At the harmonic transition-state theory on optB88-vdW//rev-vdW-DF2 level, the surface step CH3OH* → CH3* + OH* on Rh (111) precovered by 1.9 (Cp) per nm² (1.57 nm² cell) (remark: the same calculation in rev-vdW-DF2 missed its lab check on clean surfaces' barriers; a lower path, on which other bonds change too, may exist) shows a log10 of the forward rate coefficient in s⁻¹ at 200 °C of -8.5, a log10 of the forward rate coefficient in s⁻¹ at 300 °C of -4.9, a log10 of the forward rate coefficient in s⁻¹ at 400 °C of -2.4, a common logarithm of the rate constant of the back reaction in s⁻¹ per site, at 300 °C and unit coverages of -6.2 and a decadic logarithm of the reactive sticking coefficient at 300 °C in the absence of blocking by the layer of -15.0.
According to harmonic transition-state theory on RPBE//rev-vdW-DF2, the elementary step MoO2Cl2* → MoO2Cl* + Cl* on C2H5-covered Mo(110) with 3.6 preadsorbed C2H5 per nm² (1.12 nm² cell) (remark: the layer rearranges into a higher form than its reference, and a lower one may exist; it may split as it lands; no saddle, and the path may rise further; may be too fast, as any rise to the separated fragments isn't counted) has a log10 of the forward rate coefficient in s⁻¹ at 200 °C of 10.4, a log10 of the forward rate coefficient in s⁻¹ at 300 °C of 10.8 and a log10 of the forward rate coefficient in s⁻¹ at 400 °C of 11.1.
At the harmonic transition-state theory on RPBE//rev-vdW-DF2 level, the reaction Ir(CH2CHCH2)(CO)* → Ir(CH2CHCH2)* + CO* on Ir(100) shows a log10 of the forward rate coefficient in s⁻¹ at 200 °C of 12.7, a log10 of the forward rate coefficient in s⁻¹ at 300 °C of 12.9, a log10 of the forward rate coefficient in s⁻¹ at 400 °C of 13.0 and a common logarithm of the rate constant of the back reaction in s⁻¹ per site, at 300 °C and unit coverages of 11.2.
According to harmonic transition-state theory on RPBE//rev-vdW-DF2, decomposition of surface-bound Ru(cyclo-CCHCHCHCHCH) to adsorbed Ru and adsorbed cyclo-CCHCHCHCHCH on ruthenium (10-15) (remark: an adsorbate's ring lies on the surface, and has nearly left its metal; no saddle, and the path may rise further) has a log10 of the forward rate coefficient in s⁻¹ at 200 °C of 9.1, a log10 of the forward rate coefficient in s⁻¹ at 300 °C of 9.7 and a log10 of the forward rate coefficient in s⁻¹ at 400 °C of 10.1.